Simulation summary

At the r2SCAN meta-GGA level, a molybdenum interstitial in α-alumina (spin-polarized, total moment 2 μB at charge state +4 and 3 μB at charge state +3) (remark: the same atoms are lower as another defect; an unsure charge correction; such barriers missed their lab check, and real ones can be far lower) shows a classical capture barrier from the configuration-coordinate curves (hole capture at charge +3) of 0.03 eV and a Marcus capture barrier (hole capture at charge +3) of 0.03 eV.

According to r2SCAN meta-GGA, substitutional rhenium on the aluminum site in wurtzite aluminum nitride (spin-polarized, total moment 1 μB at charge state +1 and 0 μB at charge state 0) (remark: from an extrapolated curve; such barriers missed their lab check, and real ones can be far lower) has a classical capture barrier from the configuration-coordinate curves (hole capture at charge 0) of 1.47 eV.

According to HISS, substitutional fluorine on the nitrogen site paired with substitutional germanium on the gallium site in hexagonal gallium nitride (spin-polarized, total moment 0 μB at charge state +3 and 1 μB at charge state +2) (remark: one charge is never the lowest (negative U); the pair isn't bound at some charges; one vibration describes it poorly; the carrier changes its orbital on the way; such barriers missed their lab check, and real ones can be far lower) has a classical capture barrier from the configuration-coordinate curves (hole capture at charge +2) of 0.04 eV.

According to r2SCAN meta-GGA, S on C's site next to interstitial N in 4H-SiC (P63mc) (on the hexagonal site of C, net spin 1 μB at charge 0 and 0 μB at charge -1, in a metastable form at charge -1) (remark: one charge is never the lowest (negative U); one charge would lose its carrier to a band; such barriers missed their lab check, and real ones can be far lower) has a classical capture barrier from the configuration-coordinate curves (electron capture at charge 0) of 0.11 eV and a Marcus capture barrier (electron capture at charge 0) of 0.11 eV.

According to DD-r²SCAN, a hafnium–oxygen divacancy in monoclinic hafnium oxide (on O bonded to 3 Hf at 2.08 Å on average, magnetization 1 μB per cell at charge -1 and 0 μB per cell at charge -2) (remark: one charge is never the lowest (negative U); the carrier changes its orbital on the way; the host also self-traps holes; from an extrapolated curve; such barriers missed their lab check, and real ones can be far lower) has a classical capture barrier from the configuration-coordinate curves (hole capture at charge -2) of 0.04 eV.

According to r2SCAN meta-GGA, substitutional nitrogen on the oxygen site in anatase titanium dioxide (spin-polarized, total moment 0 μB at charge state +5 and 1 μB at charge state +4) (remark: it has rearranged away from the named sites; one charge is never the lowest (negative U); the host also self-traps holes; such barriers missed their lab check, and real ones can be far lower) has a classical capture barrier from the configuration-coordinate curves (hole capture at charge +4) of 0.00 eV.